B1 yttrium phosphide
functional: r2SCAN
polycrystalline Poisson's ratio ν (Hill average): 0.211
polycrystalline P-wave velocity: 6.363 km/s
polycrystalline shear wave velocity: 3.851 km/s
θD from the mean sound velocity: 446.2 K